At the LAK on r2SCAN geometries level, an In atom (neighbours O at 2.05, 2.07, 2.08, 2.20 and 2.29 Å; nearest metal Zn at 3.15 Å; 2.67 Å from the defect) at interstitial H (charge +1; as a hydroxyl; nearest metals In at 2.5 Å, In at 2.7 Å, In at 2.7 Å, Zn at 2.7 Å and Ga at 2.7 Å) in amorphous phase of InGaZnO<sub>4</sub> (3 K/ps quench) (remark: such values missed their lab check, which had only other elements; a learned potential made the glass) shows a quadrupole coupling C_Q of ¹¹⁵In of 355 MHz and a field-gradient asymmetry η of 0.67.